compound	case	functional	E_HOMO − E_vac of the slab after the reaction step with any gaseous product removed [eV]	lowest unoccupied eigenvalue of the final-state slab (E_vac = 0, any gas-phase product removed) [eV]	μ_after − μ_before for the surface in this step (per cell, outward component, without any gaseous product) [e Å]
α-cristobalite SiO₂(101) surface with 4.9 single silanol groups/nm²	reaction O-B(OMe)2* + H2O → O-B(OH)(OMe)* + MeOH (co-reactant's ligand exchange; following O-H* + B(OMe)3 → O-B(OMe)2* + MeOH; the grafted B is bonded to one O of the surface), slab area 1.63 nm² per cell	r2SCAN+rVV10	-7.75	-1.64	-0.33